DFT results

At the DFT (LDA) level, aluminum niobate (Cmmm, #65) (ε_[001] = +2%, uniaxial) shows a lattice parameter a of 6.324 Å, a b lattice parameter of 6.383 Å, a lattice parameter c of 3.020 Å, a crystal density of 5.010 g/cm³, a ⟨d$_{NN}$⟩ of 1.923 Å and a min. Nb–1NN distance of 1.948 Å.

At the PBE0 level, HfSnS2Se2 (P3m1) shows a calculated direct gap E$_g$,dir of 2.708 eV.

At the DFT (r2SCAN) level, Ru$_3$Ir$_2$Co (P$\bar{3}$m1, #164) (ε_[0001] = +1.5%, uniaxial) shows a total magnetic moment per atom of 0.39 μB/atom.

At the DFT (PBE) level, a 2D slab of niobium dioxide shows an average DOS within approximately ±0.2 eV of the Fermi level of 0.743 states/eV per atom.

According to DFT (PBEsol), CuGaS2 (P63/mmc) has a hole effective mass (harmonic mean over directions) of 0.600 m_0, an arithmetic mean of the Voigt and Reuss shear moduli of 19.83 GPa, a Hill Young's modulus E$_H$ of 54.79 GPa, a c$_{11}$ of 99.27 GPa and a c$_{12}$ of 40.60 GPa. Experimentally, CuGaS2 (phase not stated) has a hole mass of 0.69 m_e (average).

At the PW91 level, Ga7NSb6 (R3m) (remark: doubtful: it includes the strain energy of another functional's geometry) shows a heat of formation of -0.01 eV/atom.

According to DFT (PBE), VPd$_3$ (Pm$\bar{3}$m, #221) (remark: not the ground state) has a crystal density of 10.39 g/cm³, a ⟨d$_{NN}$⟩ of 2.756 Å, a lattice parameter a of 3.897 Å and a mean Pd-site bond distance (CN = 12) of 2.756 Å.

According to PET-OMAD-S (machine-learned potential), NbMo$_2$ (P$\bar{3}$m1, #164) has an arithmetic mean of the Voigt and Reuss shear moduli of 75.15 GPa, a Hill Young's modulus E$_H$ of 202.7 GPa, a c$_{11}$ of 321.1 GPa, a c$_{12}$ of 166.0 GPa, a c$_{13}$ of 187.7 GPa and a c$_{33}$ of 289.1 GPa.

At the DFT (PBE) level, GeCSi$_2$O$_8$ (P3, #143) (under an applied pressure of 15 GPa) shows an electron effective mass m* of 0.73 m_0.

According to DFT (PBE), Pb2ZrTiO6 (I4mm) (+1.5% uniaxial strain along [001], other dimensions held) (remark: doubtful) has an electron effective mass m* of 0.97 m_0.

At the DFT (PBEsol) level, Hg$_5$ZnSSe$_5$ (Pm, #6) (remark: doubtful: it includes the strain energy of another functional's geometry) shows a heat of formation of -0.30 eV/atom.

According to DFT (PBEsol), Sn$_3$SSe$_2$ (Cmmm, #65) has a heat of formation of -0.44 eV/atom.

At the DFT (LDA) level, In$_3$PSb$_2$ (Cmcm, #63) (remark: doubtful: it includes the strain energy of another functional's geometry) shows a relative energy E$_{rel}$ (reference: I4/mmm ordering) of -25.91 meV/atom.

At the DFT (PBE) level, SrCd2PSb (P3m1) (remark: doubtful: it includes the strain energy of another functional's geometry) shows a heat of formation of -0.52 eV/atom.

At the SevenNet-l3i5 (machine-learned potential) level, BaCaMn$_2$Bi$_4$ (P4mm, #99) ((100) plane strained biaxially by +1%) (remark: not the ground state) shows an atomic volume of 30.4 Å³ per atom.

At the DFT (LDA) level, Y3Sc2AlN6 (P3m1) (P3m1 order with 21% unlike pairs) (remark: doubtful: it includes the strain energy of another functional's geometry) shows a relative energy taking the P3m1 atomic ordering with 29% unlike-species pairs as zero of 3.287 meV/atom.